## Eu₂Ba₂ON₂ (space group No. 139)
r²SCAN+rVV10 results
theoretical energy band gap: 0.00 eV